DFT results

crystal & symmetry & case & method & remark & result \\
\hline
(112) Rb2SbBr5 surface & I4mm, No. 107 & - & r2SCAN+rVV10 & - & surface energy σ 0.16 J/m² \\
CuZnAuSnSe4 & I-4, No. 82 & - & the study of doping limits (r2SCAN+rVV10, against HSE06's band edges) & - & depth of the n-type pinning level below the bottom of the conduction band 0.37 eV; p-type pinning energy relative to the VBM 0.43 eV \\
(13-1) CsYI4 surface & C2/c, No. 15 & - & r2SCAN+rVV10 & - & surface energy σ 0.16 J/m² \\
(100) PdHg surface & P213, No. 198 & - & r2SCAN meta-GGA & - & work function Φ 4.60 eV \\
NaLa2IrO6 & P21/c & - & r2SCAN meta-GGA & - & bulk modulus B_0 114 GPa \\
Nb2AlB6 & P6/mmm & - & DFT (PBEsol) & - & calculated energy gap 0.00 eV \\
ZrCu6Si2 & P4/mmm, No. 123 & - & r2SCAN meta-GGA & - & shear modulus 56 GPa; modulus of elasticity 149 GPa \\
t-lanthanum vanadate & - & vanadium on the lanthanum site & the study of a defect in HSE06 (with r2SCAN's lattice and size correction) & - & HSE06 donor ionization energy 2.63 eV; defect acceptor charge transition level (CTL) relative to E_V from the HSE06 hybrid functional 3.49 eV; min(E_T − E_V, E_C − E_T) for the deepest defect level in HSE06 2.03 eV \\
Ir8B & Fm-3m, No. 225 & spin polarisation off & r2SCAN meta-GGA & - & E_form 0.10 eV/atom \\
InRuO4 & I41md & - & r2SCAN meta-GGA & - & E_form -1.34 eV/atom \\
Sc2RhGa & Fm-3m, No. 225 & - & r2SCAN meta-GGA & - & cell volume per atom 17.7 Å³/atom \\
sulvanite-type copper tantalum selenide & - & - & r2SCANh & - & cell volume per atom 22.9 Å³/atom \\
LaGaBiSb & C2221 & - & r2SCAN+rVV10 & - & bulk modulus B_0 61 GPa \\
TaVI6 & P-31m, No. 162 & - & r2SCAN meta-GGA & the magnetic order is undecided & largest atomic magnetic moment 2.48 Bohr magnetons; magnetisation μ_0M 0.00 T; energy of the lowest non-ferromagnetic order relative to the ferromagnetic state -1 meV per magnetic atom \\
LiInS2 (lithium thioindate) & Pna21, No. 33 & (100) surface & r2SCAN meta-GGA & - & surface energy σ 0.57 J/m² \\
La2ZnO4 & Pnma, No. 62 & nitrogen interstitial defect & r2SCAN meta-GGA & with one O atom pushed out of its site & N–host binding energy for a single guest atom -2.80 eV; ΔV_rel(N_i) 1.1 Å3 \\
Ti3N2H & P-3m1, No. 164 & - & r2SCAN meta-GGA & - & cell volume per atom 9.4 Å³/atom \\
BiCdS2Cl & Pnma, No. 62 & - & r2SCAN+rVV10 & - & density ρ 5.92 g cm⁻³; energy above the convex hull of competing phases -31 meV atom⁻¹; cohesive energy 3.11 eV/atom \\
PbSnTe2 & R-3m & interstitial Fe & r2SCAN+rVV10, against HSE06's band edges & - & donor CTL below the CB minimum 0.05 eV; ionisation energy of the defect's deepest level with respect to the closer band edge 0.21 eV \\
(0001) BaGeTeO6 surface & P312, No. 149 & - & r2SCAN meta-GGA & - & r2SCAN E_ads(H2, molecular) -0.15 eV \\
Cu3InO6 & Cmmm, No. 65 & - & r2SCAN meta-GGA & - & bulk modulus B_0 190 GPa \\
Ba3AlSb3 & Cmce, No. 64 & - & r2SCAN meta-GGA & - & shear modulus 17 GPa; modulus of elasticity 44 GPa \\
BiSb3Te6 & R3m, No. 160 & titanium substitutional on antimony & the study of a defect in HSE06 (with r2SCAN+rVV10's lattice and size correction) & - & HSE06 donor ionization energy 0.51 eV; min(E_T − E_V, E_C − E_T) for the deepest defect level in HSE06 0.04 eV \\
(112) Cu8Au2Si surface & C2/m, No. 12 & - & r2SCAN meta-GGA & - & surface energy σ 1.27 J/m² \\
Y3InN2 & P63/mmc, No. 194 & - & r2SCAN+rVV10 & - & bulk modulus B_0 110 GPa \\
KBiGeTe3 & P3m1, No. 156 & - & r2SCAN meta-GGA & - & bulk modulus B_0 32 GPa \\
NaNi2Se2 & P-3m1, No. 164 & spin polarisation off & r2SCAN meta-GGA & - & cell volume per atom 17.9 Å³/atom \\
FeCo4Ga & C2/m & interstitial O & r2SCAN meta-GGA & - & O–host binding energy for a single guest atom -0.26 eV; ΔV_rel(O_i) 12.8 Å3; change in total magnetization of the cell upon insertion of one O atom 1.18 Bohr magnetons \\
(40-1) Nd2NI3 surface & C2/m, No. 12 & - & r2SCAN+rVV10 & - & surface energy σ 0.16 J/m² \\
Er4BTe3 & Cmmm & - & r2SCAN+rVV10 & - & shear modulus 46 GPa; modulus of elasticity 113 GPa \\
struvite-type RbMgAsO4·6H2O & - & - & HSE06+D3 & - & E_form -1.39 eV/atom \\
(111) Rb2LiYF6 surface & Fm-3m, No. 225 & - & r2SCAN meta-GGA & about 1.4 eV more on a face of like energy & semilocal EA -0.50 eV; ionisation potential from a semi-local functional 7.59 eV \\